First-principles data

Formula; Case; Method; Remark; Binding energy (positive if bound) relative to interstitial H 5.8 Å into the amorphous InGaZnO4 (Fermi level at the VBM of amorphous InGaZnO4) [eV]; Binding energy (positive if bound) relative to interstitial H 5.8 Å into the amorphous InGaZnO4 (Fermi level at mid-gap of amorphous InGaZnO4) [eV]; Binding energy (positive if bound) relative to interstitial H 5.8 Å into the amorphous InGaZnO4 (Fermi level at the CBM of amorphous InGaZnO4) [eV]
an O vacancy with added H near the interface of amorphous HfO2 on amorphous InGaZnO4; 6.3 Å into the amorphous InGaZnO4 from interface 1; r²SCAN; "one site in one model; a nearby site is lower; a lower state of another sort isn't counted; a lower structure may be missing; the passivant doesn't stay bonded at the defect; includes a wider rearrangement of the stack; its depth differs with its charge; not checked against measurements"; -0.38; -0.38; -0.38